First-principles data

Compound, Symmetry, System, Method, Remark, Result, measured
AlN, Fm-3m, -, r2SCAN, -, energy of formation -1.5 eV/atom, AlN (P63mc): formation enthalpy -1.648 eV/atom (298.15 K)
PbGe3S2Se2, Imm2, -, HSE06@PBE, -, calculated smallest direct gap 0.599 eV, -
PbCdSe2, R3m, at 4 GPa, PBEsol+D3(BJ), -, calculated smallest direct gap 1.485 eV, -
YMn2O4, C2/c, -, PBE+U, not the ground state, largest spin moment on one atom 4.579 μB, -
V2CrO3F6, Cc, -, PBE+U, -, volume 13 Å³/atom, -
Zn7S6Se, Imm2, -, PET-OMat-S (machine-learned potential), -, energy of formation -0.8 eV/atom, -
In4P3As, Amm2, -, PET-OMAD-S (machine-learned potential), -, volume 26 Å³/atom, -
HfV5CN5, P3m1, -, LDA, -, density of states within about 0.4 eV of the Fermi level 0.597 states/eV per atom, -
PbF4, I4/mmm, at 4 GPa, PBE+D3(BJ), doubtful, shortest distance from F to its first shell of neighbours 1.980 Å, -
2H-SiC, P63mc, -2.25% uniaxial strain along [11-20], GW (G₀W₀@PBEsol), -, calculated smallest direct gap 5.054 eV, "unstrained SiC (3C, F-43m): smallest direct gap 6.0 eV (298 K)"
CoCu3Al3, R3m, +1.2% biaxial strain in the (0001) plane, PBEsol, -, strain normal to the (0001) plane -0.657 %, -
MgHgSeTe, R3m, "-4.5% uniaxial strain along [1-100], other dimensions held", PBEsol, -, "energy relative to the unstrained cell 13.68 meV/atom; uniaxial stress, positive in tension -3.215 GPa", -
GeSi5N8, I-4, -, GLLB-SC, -, calculated band gap 6.0 eV, -
CSi2, P3m1, -, PET-OMAD-S (machine-learned potential), -, energy of formation 0.2 eV/atom, -
Ta2NiS5, Cmcm, +0.5% biaxial strain in the (010) plane, LDA, -, "energy relative to the unstrained cell 0.569 meV/atom; mean in-plane stress, positive in tension 1.015 GPa", -
MgSrO4, I422, -, r2SCAN, -, mean electron mass 0.87 m_e, -